compound, system, functional, remark, As–H bond length [Å], smallest bond length d(As–In) [Å], longest As–In bond length [Å]
clean InAs(110), "surface As atom (bonded to H and 3 In; 0.4 Å below the adsorbate-free surface's top heavy atom) beside the adsorbed product of the step NH3 → NH2* + H* (NH3 dissociates at a bond to H), at a coverage of 0.64/nm²", r2SCAN+rVV10, the product may have lower forms, 1.51, 2.62, 2.77